## tetragonal Ba2TiNbO6 [P4/mmm, tetragonal], neutral H interstitial, 30-atom cell, from the pure elements
DFT (PBEsol) results
defect formation enthalpy ΔHf: 1.37 eV

## trigonal Cd6S5Te [P3m1, trigonal], neutral vacancy on the Cd sublattice (site 3 of 6), 36-atom cell, from the pure elements
MACE-MPA-0+D3(BJ) (machine-learned potential) results
defect formation enthalpy ΔHf: 3.03 eV

## hexagonal TaNb3C4 [P-6m2, hexagonal], neutral vacancy on the Ta sublattice, 32-atom cell, from the pure elements
MACE-MPA-0 (machine-learned potential) results
defect formation enthalpy ΔHf: 4.53 eV

## Ag2NiSn [P4/nmm], neutral Ag-on-Sn antisite, 32-atom cell, from the pure elements
DFT (PBE) results
remark: doubtful: it includes the strain energy of another functional's geometry
defect formation enthalpy ΔHf: 0.25 eV

## rhombohedral Al2AsSb [R3m, rhombohedral], neutral antisite Sb on the Al sublattice (next to 3 As and 1 Sb), 28-atom cell, from the pure elements
SevenNet-0 (machine-learned potential) results
defect formation enthalpy ΔHf: 1.24 eV

## triclinic Cu2Al3 [P-1, triclinic], neutral N interstitial, 35-atom cell, Cu-rich
PET-OMAD-S (machine-learned potential) results
defect formation enthalpy ΔHf: -0.76 eV

## orthorhombic LiTiPO5, neutral vacancy on the Li sublattice, 32-atom cell, from the pure elements
MACE-MPA-0 (machine-learned potential) results
defect formation enthalpy ΔHf: 3.87 eV

## tetragonal SiGe [I-4m2, tetragonal], neutral vacancy on the Ge sublattice (next to 4 Ge), 30-atom cell, Si-rich
SCAN results
remark: doubtful: it includes the strain energy of another functional's geometry
defect formation enthalpy ΔHf: 3.11 eV